Simulation summary

With GGA-PBEsol, we obtain for Yb_Ti in TiSi3O8 (P2/m, monoclinic) (site fraction 1/4) a lattice parameter along the a axis of 4.308 Å, a length of lattice vector b of 2.758 Å, a unit cell dimension c of 8.739 Å, an average distance from the dopant site to its 6 nearest neighbors of 2.103 Å and a relative variation of the volume per atom of 2.254 %.
Calculations on TeSe3 (P3121) with PBE+D3(BJ) (remark: doubtful) yield a lattice parameter along the a axis of 8.281 Å and a unit cell dimension c of 5.353 Å.
Calculations on Ga substituting for Sb (site 2 of 2) in Au3Sb4Sn2 (P-3m1) (6.25% Ga) with GGA-PBEsol yield a lattice parameter along the a axis of 4.779 Å, a unit cell dimension c of 11.47 Å, an average distance from the dopant site to its 4 nearest neighbors of 2.799 Å and a relative variation of the volume per atom of -1.007 %.
With GGA-PBEsol, we obtain for B_Si in β-Si3N4 (16.7% B doping) a lattice parameter along the a axis of 7.511 Å, a unit cell dimension c of 2.866 Å, an average distance from the dopant site to its 4 nearest neighbors of 1.614 Å and a relative variation of the volume per atom of -4.756 %.